## Co adatom on a free-standing 1T-PtSe2 monolayer with a nearest-neighbour Se divacancy across the layer, one vacancy in the top and one in the bottom face, adsorbed state, 46-atom supercell of the sheet
HSE06+rVV10 on r²SCAN+rVV10 geometries results
HOMO energy relative to the vacuum level on the atom's side: -5.48 eV
E_LUMO − E_vac (atom side): -4.54 eV

## Mn adatom on free-standing single-layer hexagonal BN with a four-atom vacancy (one N plus its three nearest neighbours) whose 6 rim atoms are singly H-terminated, adsorbed state, 74-atom supercell of the sheet
HSE06+rVV10 on r²SCAN+rVV10 geometries results
HOMO energy relative to the vacuum level on the atom's side: -4.80 eV
E_LUMO − E_vac (atom side): -1.75 eV

## one Sn atom on free-standing monolayer 1T-PtSe2 with two Se vacancies, one in each face and as close as they can be, where it lands, in a periodic sheet of 46 atoms
r²SCAN+rVV10 results
HOMO energy relative to the vacuum level on the atom's side: -5.45 eV
E_LUMO − E_vac (atom side): -4.94 eV

## one Rh atom on free-standing pristine monolayer GaS, where it lands, in a periodic sheet of 64 atoms
r²SCAN+rVV10 results
HOMO energy relative to the vacuum level on the atom's side: -5.35 eV
E_LUMO − E_vac (atom side): -4.61 eV

## K adatom on a free-standing 1T-PtS2 monolayer with a nearest-neighbour S divacancy across the layer, one vacancy in the top and one in the bottom face, adsorbed state, 46-atom supercell of the sheet
r²SCAN+rVV10 results
HOMO energy relative to the vacuum level on the atom's side: -4.69 eV
E_LUMO − E_vac (atom side): -4.12 eV

## free-standing monolayer 1H-MoS2 with two neighbouring empty S columns, simulation cell: periodic layer of 77 atoms
r²SCAN+rVV10 results
energy of the highest occupied state referenced to the vacuum level: -6.01 eV
E_LUMO vs. vacuum: -5.29 eV

## Y adatom on free-standing single-layer hexagonal BN with a four-atom vacancy (one N plus its three nearest neighbours) whose 6 rim atoms are singly H-terminated, adsorbed state, 74-atom supercell of the sheet
HSE06+rVV10 on r²SCAN+rVV10 geometries results
HOMO energy relative to the vacuum level on the atom's side: -3.48 eV
E_LUMO − E_vac (atom side): -1.86 eV

## one In atom on free-standing single-layer 1H-MoS2 with a lone substitutional Re on one Mo position, adsorbed state, 81-atom supercell of the sheet
HSE06+rVV10 on r²SCAN+rVV10 geometries results
HOMO energy relative to the vacuum level on the atom's side: -4.70 eV
E_LUMO − E_vac (atom side): -3.83 eV

## lone ruthenium (Ru) atom on free-standing pristine monolayer 1H-MoS2, lattice stretched 4% in both in-plane directions, adsorbed state, 81-atom supercell of the sheet
HSE06+rVV10 on r²SCAN+rVV10 geometries results
HOMO energy relative to the vacuum level on the atom's side: -5.50 eV
E_LUMO − E_vac (atom side): -4.68 eV

## one Sr atom on suspended single-layer 1H-WS2 with two vertically aligned S vacancies, one per face, adsorbed state, 79-atom supercell of the sheet
HSE06+rVV10 on r²SCAN+rVV10 geometries results
HOMO energy relative to the vacuum level on the atom's side: -4.49 eV
E_LUMO − E_vac (atom side): -3.21 eV

## one Sn atom on free-standing monolayer 1H-MoS2 with a vacancy of one Mo and three of its S neighbours (cut from the upper face), where it lands from above, in a periodic sheet of 77 atoms
HSE06+rVV10 on r²SCAN+rVV10 geometries results
HOMO energy relative to the vacuum level on the atom's side: -5.78 eV
E_LUMO − E_vac (atom side): -4.93 eV

## Mg (single atom) / free-standing 1L h-BN with tetravacancy (1 B + 3 adjacent atoms missing), adsorbed state, 68-atom supercell of the sheet
HSE06+rVV10 on r²SCAN+rVV10 geometries results
HOMO energy relative to the vacuum level on the atom's side: -4.64 eV
E_LUMO − E_vac (atom side): -2.34 eV

## one Bi atom on free-standing monolayer InSe with one Se vacancy in the upper face, where it lands from above, in a periodic sheet of 63 atoms
r²SCAN+rVV10 results
HOMO energy relative to the vacuum level on the atom's side: -5.90 eV
E_LUMO − E_vac (atom side): -5.38 eV

## Fe adatom on a free-standing 1T-HfSe2 monolayer with a nearest-neighbour Se divacancy across the layer, one vacancy in the top and one in the bottom face, adsorbed state, 46-atom supercell of the sheet
r²SCAN+rVV10 results
remark: the spin state depends on the k-mesh
HOMO energy relative to the vacuum level on the atom's side: -4.94 eV
E_LUMO − E_vac (atom side): -4.81 eV

## one chromium atom on an unsupported 1H-MoSe2 monolayer with two neighbouring columns of selenium removed, adsorbed state, 77-atom supercell of the sheet
HSE06+rVV10 on r²SCAN+rVV10 geometries results
HOMO energy relative to the vacuum level on the atom's side: -5.34 eV
E_LUMO − E_vac (atom side): -4.60 eV

## In adatom on free-standing single-layer hexagonal BN with a four-atom vacancy (one N plus its three nearest neighbours) whose 6 rim atoms are singly H-terminated, adsorbed state, 74-atom supercell of the sheet
r²SCAN+rVV10 results
HOMO energy relative to the vacuum level on the atom's side: -3.31 eV
E_LUMO − E_vac (atom side): -2.38 eV

## 1H-WSe2 monolayer, free-standing, with two side-by-side Se vacancies in the upper Se plane and one Ta atom, landing site when arriving from above, periodic 79-atom sheet
r²SCAN+rVV10 results
HOMO energy relative to the vacuum level on the atom's side: -4.51 eV
E_LUMO − E_vac (atom side): -4.06 eV

## one W atom on free-standing monolayer 1H-MoS2 with one Mo vacancy, where it lands, in a periodic sheet of 80 atoms
HSE06+rVV10 on r²SCAN+rVV10 geometries results
HOMO energy relative to the vacuum level on the atom's side: -6.44 eV
E_LUMO − E_vac (atom side): -4.27 eV

## one Fe atom on free-standing monolayer GaSe with one Se vacancy in the upper face, where it lands from above, in a periodic sheet of 63 atoms
r²SCAN+rVV10 results
HOMO energy relative to the vacuum level on the atom's side: -5.10 eV
E_LUMO − E_vac (atom side): -3.86 eV

## one Bi atom on free-standing monolayer 1H-MoS2 with O in place of one S of the upper face, where it lands from above, in a periodic sheet of 81 atoms
r²SCAN+rVV10 results
HOMO energy relative to the vacuum level on the atom's side: -5.20 eV
E_LUMO − E_vac (atom side): -4.39 eV

## isolated Mg atom on defective free-standing ML InSe (one V_Se, upper face), landing site when arriving from above, periodic 63-atom sheet
r²SCAN+rVV10 results
HOMO energy relative to the vacuum level on the atom's side: -5.19 eV
E_LUMO − E_vac (atom side): -3.97 eV

## Ir adatom on a free-standing 1T-HfS2 monolayer with a nearest-neighbour S divacancy across the layer, one vacancy in the top and one in the bottom face, adsorbed state, 46-atom supercell of the sheet
HSE06+rVV10 on r²SCAN+rVV10 geometries results
remark: the spin state depends on the k-mesh
HOMO energy relative to the vacuum level on the atom's side: -5.05 eV
E_LUMO − E_vac (atom side): -4.70 eV

## one Co atom on free-standing monolayer h-BN with a six-atom hole (one ring) whose 6 rim atoms each carry one H, where it lands, in a periodic sheet of 72 atoms
HSE06+rVV10 on r²SCAN+rVV10 geometries results
HOMO energy relative to the vacuum level on the atom's side: -4.08 eV
E_LUMO − E_vac (atom side): -2.19 eV

## one Fe atom on free-standing monolayer 1H-WSe2 with two neighbouring Se vacancies in the upper face, where it lands from above, in a periodic sheet of 79 atoms
HSE06+rVV10 on r²SCAN+rVV10 geometries results
HOMO energy relative to the vacuum level on the atom's side: -4.71 eV
E_LUMO − E_vac (atom side): -3.96 eV

## one V atom on suspended single-layer 1H-WSe2 with two vertically aligned Se vacancies, one per face, adsorbed state, 79-atom supercell of the sheet
r²SCAN+rVV10 results
HOMO energy relative to the vacuum level on the atom's side: -4.85 eV
E_LUMO − E_vac (atom side): -3.85 eV

## Ta adatom on free-standing 1H-WS2 monolayer with a WS_6 vacancy, one W removed with all six nearest S, adsorbed state, 74-atom supercell of the sheet
HSE06+rVV10 on r²SCAN+rVV10 geometries results
HOMO energy relative to the vacuum level on the atom's side: -6.00 eV
E_LUMO − E_vac (atom side): -5.17 eV

## one Cu atom on suspended single-layer 1H-MoTe2 with two vertically aligned Te vacancies, one per face, adsorbed state, 61-atom supercell of the sheet
HSE06+rVV10 on r²SCAN+rVV10 geometries results
HOMO energy relative to the vacuum level on the atom's side: -4.99 eV
E_LUMO − E_vac (atom side): -3.87 eV

## Ag adatom on free-standing 1L 1H-WS2 with one top-face S atom exchanged for O, landing site when arriving from above, periodic 81-atom sheet
HSE06+rVV10 on r²SCAN+rVV10 geometries results
HOMO energy relative to the vacuum level on the atom's side: -4.46 eV
E_LUMO − E_vac (atom side): -3.82 eV

## isolated W atom on a suspended pristine 1H-WSe2 monolayer, adsorbed state, 81-atom supercell of the sheet
r²SCAN+rVV10 results
HOMO energy relative to the vacuum level on the atom's side: -4.61 eV
E_LUMO − E_vac (atom side): -3.79 eV

## isolated Al atom on substrate-free single-layer h-BN with a 21.8° misorientation tilt boundary of pentagons and heptagons having homonuclear N-N bonds, landing site when arriving from above, periodic 96-atom sheet
r²SCAN+rVV10 results
remark: the cell has a second, opposite boundary
HOMO energy relative to the vacuum level on the atom's side: -3.07 eV
E_LUMO − E_vac (atom side): -2.23 eV

## Bi adatom on freestanding h-BN monolayer with one missing hexagonal ring (six atoms), adsorbed state, 66-atom supercell of the sheet
HSE06+rVV10 on r²SCAN+rVV10 geometries results
HOMO energy relative to the vacuum level on the atom's side: -5.32 eV
E_LUMO − E_vac (atom side): -3.44 eV

## isolated Li atom on defective free-standing ML InSe (one V_Se, upper face), landing site when arriving from above, periodic 63-atom sheet
HSE06+rVV10 on r²SCAN+rVV10 geometries results
HOMO energy relative to the vacuum level on the atom's side: -4.66 eV
E_LUMO − E_vac (atom side): -3.97 eV